First-principles data

Cu3GaIr4Os2Ta2S16 (I-42m) / HSE06 / modulus of elasticity 123 GPa / G 46 GPa / B0 120 GPa